Calculated properties

| Crystal | Symmetry | System | Functional | Remark | Result |
|---|---|---|---|---|---|
| Ca4Pd2N | I4/mmm | point defect F_N, substitution level 1/5 | optB88-vdW | - | density of states within about 0.4 eV of the Fermi level 0.458 states/eV per atom |
| Zr4CoGa | P4/mcc | - | SG4 | - | density of states within about 0.4 eV of the Fermi level 1.284 states/eV per atom |
| MoSi2-type Ti2Pd | - | point defect Re_Pd, substitution level 1/9 | r2SCAN+SOC | - | density of states within about 0.4 eV of the Fermi level 0.709 states/eV per atom |
| NbW2MoS8 | Imm2 | neutral point defect Mo_W, cell size N_atoms = 24 | GFN1-xTB (tight binding) | - | density of states within about 0.4 eV of the Fermi level 0.381 states/eV per atom |
| Sr3CaAl8 | Cm | point defect La_Sr (next to 12 Al, 1 Ca and 3 Sr), substitution level 1/9 | HSE06 | - | density of states within about 0.4 eV of the Fermi level 0.428 states/eV per atom |
| Sr3Pd3Si | P-1 | neutral point defect v_Sr (next to 5 Pd and 3 Si), cell size N_atoms = 28 | AM05 | - | density of states within about 0.4 eV of the Fermi level 0.455 states/eV per atom |
| YScCu | I4mm | neutral point defect Y_Sc, cell size N_atoms = 27 | r2SCAN+SOC | - | density of states within about 0.4 eV of the Fermi level 1.042 states/eV per atom |
| YCu6O8 | Fm-3m | point defect N_O, substitution level 1/32 | r2SCAN+D3(BJ) | - | density of states within about 0.4 eV of the Fermi level 0.434 states/eV per atom |
| CsAgF3 | I4/mcm | point defect O_F (5-fold site), 8.33% O substitution | PBEsol | - | density of states within about 0.4 eV of the Fermi level 0.444 states/eV per atom |
| TaIr | Pmma | Cu substituting for Ta (site 2 of 2), 1 in 12 | HSE06 | doubtful: this method may have relaxed the cell to another structure than the given one | density of states within about 0.4 eV of the Fermi level 0.412 states/eV per atom |
| CrRu2Zn | P4/mmm | neutral point defect Cr_Zn, cell size N_atoms = 32 | PBEsol | doubtful | density of states within about 0.4 eV of the Fermi level 0.930 states/eV per atom; spin polarisation near the Fermi level 5.19 %; net spin moment of the cell 3.576 μB; largest spin moment on one atom 1.041 μB |
| YPd4Zn8 | C2/m | neutral Y-on-Pd antisite, 26-atom cell | HSE06 | - | density of states within about 0.4 eV of the Fermi level 0.350 states/eV per atom |
| NbRuIr2 | P4/mmm | - | HISS | - | density of states within about 0.4 eV of the Fermi level 0.398 states/eV per atom |
| Y5ScAl4 | P4/mmm | neutral Sc vacancy, 40-atom cell | LDA | - | density of states within about 0.4 eV of the Fermi level 0.783 states/eV per atom |
| NbW3Se6Te2 | P3m1 | point defect Bi_Te (site 1 of 2), substitution level 1/6 | HSE06 | doubtful: the average over energy may be far from the value at the Fermi level itself, and can even change the other way | density of states within about 0.4 eV of the Fermi level 0.350 states/eV per atom |
| Y3As2Bi | P-3m1 | neutral point defect Bi_As, cell size N_atoms = 24 | PBEsol | - | density of states within about 0.4 eV of the Fermi level 0.226 states/eV per atom |